{"compound": "Y2ScNiZn2", "space_group": "P2/m", "method": "vdW-DF-cx", "remark": "doubtful: it includes the strain energy of another functional's geometry", "formation energy referenced to the Cmmm phases of Sc3NiZn2 and Y3NiZn2 [meV atom⁻¹]": 28.07}